First-principles data

crystal & case & method & Wiberg bond order between Re and the ligand's phenolic O & Wiberg bond order from Re to the ligand's phenolic OH & WBI_min(Re–O_oxo) & max WBI(Re–O_oxo) & Re–O(water) Wiberg bond order \\
\hline
[ReO₃(C₆H₅O₂)(H₂O)] dissolved in water & distorted octahedral, singlet, ligand bound by 1 phenolic O and 1 phenolic OH, protonated at coordinated phenolic O; ligand, in any protonation state: catecholate & ωB97M-V/SMD//B3LYP-D4 with no outer waters & 0.58 & 0.18 & 1.48 & 1.57 & 0.19 \\